DFT results

[r²SCAN+rVV10] C2H3P (#36), at 3 GPa: computed direct band gap = 3.017 eV
[SCAN] LiAs3O8 (#12), -3% biaxial strain in the (001) plane: computed bandgap energy = 2.26 eV
[MACE-MPA-0 (machine-learned potential)] Pb3CdSnS5 (lead cadmium tin sulfide) (#160) (remark: without LO-TO splitting): maximum zone-center phonon frequency (no LO-TO splitting) = 249 cm⁻¹
[HSE03] Ti-Mo compound Ti3Mo5 (#123), -2.4% biaxial strain in the (110) plane: N(E) within ~0.2 eV of E_F = 0.927 states/eV per atom, strain energy per atom = 12.68 meV atom⁻¹, mean in-plane normal stress in the tension-positive convention = -5.524 GPa
[DFT-PBEsol] Fe3Co4Si (P4/mmm): atomic volume = 10.8 Å³ per atom
[PET-OMAD-S (machine-learned potential)] Nb4MoSi3C8 (#156), +1.6% biaxial strain in the (0001) plane: atomic volume = 12.7 Å³ per atom
[rSCAN] C2H4FNS (#2), at 3 GPa: computed bandgap energy = 2.93 eV
[rev-vdW-DF2] ordered GaSe0.5S0.5 (#11): atomic volume = 23.5 Å³ per atom
[WC] Sr-Ni-Au compound Sr2NiAu (#194): formation energy = -0.27 eV atom⁻¹
[PET-MAD-S 1.6 (machine-learned potential)] PoCl2 (Fm-3m): formation energy = -0.14 eV atom⁻¹
[WC] Rh-Ni-Cu compound RhNi2Cu5 (#12) (remark: doubtful: it includes the strain energy of another functional's geometry): formation energy = 0.06 eV atom⁻¹
[DFT-r2SCAN] La2InTe (Cmcm): formation energy = -1.26 eV atom⁻¹
[PET-OMat-S (machine-learned potential)] Y-Pd-Al compound YPd5Al4 (#123), on the lattice of ScPd5Al4: bulk modulus B_0 = 151 GPa
[PBEsol+D3(BJ)] Cu2CdSiSe4 (I-42m) (remark: doubtful: the gap is so narrow that the bands may be inverted): electron effective mass m* = 0.05 m_e
[optB88-vdW] HfTiVTe6 (hafnium titanium vanadium telluride) (#156): magnetic moment = 0.14 Bohr magnetons per atom
[DFT-PBEsol] Na2MnSnSe4 (I-4), -1.2% uniaxial strain along [001]: largest atomic spin magnetic moment = 4.106 Bohr magnetons, strain energy per atom = 0.067 meV atom⁻¹, applied uniaxial stress (σ > 0 for tension) = -0.042 GPa
[DFT-PBEsol] Cr-Al compound CrAl3 (#139) (remark: not the ground state): atomic volume = 14.3 Å³ per atom
[DFT-r2SCAN] SrPdP6 (C2/m): atomic volume = 21.7 Å³ per atom
[SevenNet-l3i5 (machine-learned potential)] Ti-W-Mn compound TiW2Mn (#129): atomic volume = 14.9 Å³ per atom
[DFT-PBEsol] CoNiP (cobalt nickel phosphide) (#129), -1.5% biaxial strain in the (100) plane: strain energy per atom = 5.691 meV atom⁻¹, mean in-plane normal stress in the tension-positive convention = -5.859 GPa
[DFT-HSE06] Nb-Al compound Nb3Al2 (#127), at 20 GPa: N(E) within ~0.2 eV of E_F = 0.258 states/eV per atom
[DFT-r2SCAN] CrNi2Al (P42/mmc): D_calc = 6.737 g cm⁻³, ⟨d_NN⟩ = 2.485 angstrom, lattice parameter a = 5.819 angstrom, length of lattice vector c = 5.718 angstrom
[rev-vdW-DF2] YAgSi (yttrium silver silicide) (#194): formation energy = -0.55 eV atom⁻¹
[revTPSS] SnSc2Se2Te2 (#1) (remark: doubtful: it includes the strain energy of another functional's geometry): formation energy = -1.07 eV atom⁻¹